crystal; space group; system; functional; remark; result; experiment
ordered Cd0.5Zn0.5Br2; I4_1cd; temperature: 300; r2SCAN+rVV10; -; "lattice thermal conductivity in its best direction at 300 K by the Boltzmann equation in r2SCAN 0.31 W/(m K); mean lattice thermal conductivity with one isotope of each element at 300 K by the Boltzmann equation in r2SCAN 0.29 W/(m K); share of the heat-carrying phonons' scattering that is by four-phonon collisions at 300 K by the Boltzmann equation in r2SCAN 17.5 %; free path beyond which half of the heat is carried at 300 K by the Boltzmann equation in r2SCAN 11.5 nm; lattice thermal conductivity along a at 300 K by the Boltzmann equation in r2SCAN 0.29 W/(m K); lattice thermal conductivity along b at 300 K by the Boltzmann equation in r2SCAN 0.29 W/(m K)"; -
CuNaS; R3m; -; HSE06+D3; -; magnetic moment 0.00 μB per atom; -
C3ScW2; R-3m; -; isotropic Eliashberg theory in r2SCAN; -; superconducting temperature by isotropic Eliashberg theory 14.8 K; -
Sr(NH3)2Te; C2/c; -; r2SCAN+rVV10; -; magnetic moment 0.00 μB per atom; -
AsO5Ta; C2; -; r2SCAN; without LO-TO splitting; highest zone-center phonon 1010 cm⁻¹; -
YZrPd6; P4/mmm; (001) surface; r2SCAN; -; surface energy 1.65 J/m²; -
Mg2P2Sr; P-3m1; -; DD-RSH-CAM with spin-orbit coupling; -; calculated band gap 2.35 eV; -
IrS3Y; Pnma; -; r2SCAN; -; magnetic moment 0.00 μB per atom; -
ClCoO; Pmmn; -; r2SCAN+U+rVV10; -; formation energy -0.93 eV per atom; -
Sn2P2S6; Cmc21; -; HSEsol, of the electrons alone, at long wavelengths; -; "birefringence 0.926; refractive index 2.591"; Sn2P2S6 (Pc): refractive index = 2.8 (single crystal, at 1313 nm)
BiInNb5Ta; Pmm2; -; PBEsol; -; magnetic moment 0.00 μB per atom; -
ScGe3Te6; P312; -; r2SCAN; -; "density 5.33 g/cm³; energy above competing phases 13 meV/atom; cohesive energy 3.32 eV/atom; states at Fermi level 0.41 per eV per atom"; -